Crystal  Symmetry  Theory  Result
hexagonal NiS (nickel monosulfide)  No. 176  r2SCAN  states at the Fermi level 0.49 per eV per atom
tetragonal AuBi2Sm  No. 129  r2SCAN+rVV10  resistivity times mean free path along worst axis 29.6 ×10⁻¹⁶ Ω m²
tetragonal AgAu3Ca4  No. 139  r2SCAN  reflectance (450 nm) 52 %; reflectance (550 nm) 51 %; reflectance (633 nm) 49 %; reflectance (650 nm) 51 %
triclinic F6O2Rb2  No. 1  r2SCAN + spin-orbit coupling  valence spin splitting 0.00 meV; conduction spin splitting 0.00 meV
tetragonal LaSr2Zn  No. 99  r2SCAN  magnetisation 0.073 T; spin polarisation at Fermi level -18 %
cubic CdCl8Cs6  No. 225  r2SCAN+rVV10  mean Bader charge (Cs) 0.86 e; mean Bader charge (Cd) 1.23 e; mean Bader charge (Cl) -0.80 e
monoclinic Br6Cs3Ti  No. 15  r2SCAN+U+rVV10  site moments (Ti) 0.89 μB
orthorhombic CaMnSb3  No. 57  r2SCAN  states at Fermi level with spin-orbit coupling 0.24 per eV per atom